Fe₂Ir₅Ni₂(001) in C2/m, 11.1 Å thick film | r2SCAN meta-GGA (remark: not the ground state) | net magnetic moment: 0.80 μB per atom
Hf₃MoRu₂, film, in (110) orientation,, t ≈ 11 Å, outermost Ru atoms replaced with Fe | DFT (PBEsol) (remark: doubtful) | net magnetic moment: 0.15 μB per atom
B₂LaMn₂ in Fmmm | DFT (PBEsol) | net magnetic moment: 0.58 μB per atom
chromium(II) bromide (CrBr₂) in P4₂/mnm, (001) slab, 7.5 Å thick film | r2SCAN+rVV10 | net magnetic moment: 1.33 μB per atom
Fe₅Ge(112̄0) in P3̄m1, 8.0 Å thick film | SOGGA | net magnetic moment: 1.87 μB per atom
cobalt pyrophosphate (Co₂P₂O₇) in P2₁/c, (010) slab, 14.5 Å thick film | r2SCAN meta-GGA (remark: not the ground state) | net magnetic moment: 0.55 μB per atom
Ru3CoAl4 in I4/mmm, (100) surface, 6.2 Å film | DFT (PBEsol) | net magnetic moment: 0.11 μB per atom
nickel stannate (NiSnO₃) in R3̄, (101̄1) slab, 8.6 Å thick film | HSE06 hybrid DFT | net magnetic moment: 0.40 μB per atom
Mn₃SiTi₂(101̄0) in P6₃/mmc, 4.1 Å thick film | r2SCAN meta-GGA (remark: doubtful) | net magnetic moment: 1.20 μB per atom
BaGdO₃(101̄0) in R3̄c, 7.1 Å thick film | r2SCAN meta-GGA | net magnetic moment: 1.20 μB per atom
GdLaO2 in R-3m | r2SCAN meta-GGA | net magnetic moment: 1.72 μB per atom
CoFe₄Ga₂(0001) in R3̄m, 5.8 Å thick film | HSE06 hybrid DFT | net magnetic moment: 1.90 μB per atom
TmFe4Si2 in P42/mnm, (100) surface, 3.5 Å film | DFT (PBEsol) | net magnetic moment: 1.18 μB per atom
CoFePt(110) in I4mm, 7.6 Å thick film | HSEsol | net magnetic moment: 1.91 μB per atom
Au₂GdIn(110) in Fm3̄m, 9.8 Å thick film | r2SCAN meta-GGA | net magnetic moment: 1.82 μB per atom
AsFeMn₂(110) in F4̄3m, 8.0 Å thick film | r2SCAN meta-GGA | net magnetic moment: 2.01 μB per atom
BaNiP₂V in I4̄m2 | optB88-vdW | net magnetic moment: 0.19 μB per atom
PdSe₂Sn, film, in (112̄0) orientation,, about 8 Å thick, orientation given in the ordered crystal's axes, with iron in place of the outermost tin | DFT (PBEsol) | net magnetic moment: 0.32 μB per atom
Co₃Ni(111) in Pm3̄m, 6.0 Å thick film | DFT (PBEsol) | net magnetic moment: 1.48 μB per atom
CoNi(112̄0) in P6̄m2, 6.1 Å thick film | BEEF-vdW | net magnetic moment: 1.25 μB per atom
BaCrO₄Sr in P2₁/m | HSEsol | net magnetic moment: 0.29 μB per atom
BaMoO₈V₂ in C2/m | HSE06 hybrid DFT | net magnetic moment: 0.17 μB per atom
Al₄Ir₂Mn, film, in (0001) orientation,, about 13 Å thick, orientation given in the ordered crystal's axes, with tin in place of the outermost aluminum | r2SCAN+SOC | net magnetic moment: 0.48 μB per atom
VAu2 in Cmcm | vdW-DF2 | net magnetic moment: 0.64 μB per atom
MnPd₈V₂, film, in (100) orientation,, about 13 Å thick, orientation given in the ordered crystal's axes, with silver in place of the outermost palladium | HSE12s | net magnetic moment: 0.92 μB per atom
Na₂S₃U(010) in C2/m, 5.9 Å thick film | DFT (PBEsol) | net magnetic moment: 0.33 μB per atom
CoFe₂MnNi₂Pd₂Pt₄ in Pm | OFR2 | net magnetic moment: 1.21 μB per atom
Cs₂FeH₆Na in P3̄m1 | optPBE-vdW | net magnetic moment: 0.10 μB per atom
F₆NiPd(101̄0) in R3̄, 4.3 Å thick film | HSE12 | net magnetic moment: 0.42 μB per atom
Co₂Ni₈Pt in C2/m | PBEsol+SOC | net magnetic moment: 0.79 μB per atom
F₆MnNaRb₂, film, in (100) orientation,, t ≈ 12 Å, outermost F atoms replaced with Cl | HSE12 | net magnetic moment: 0.40 μB per atom
Al₈FeRh₂(001) in Immm, 5.3 Å thick film | r2SCAN meta-GGA (remark: not the ground state; doubtful) | net magnetic moment: 0.08 μB per atom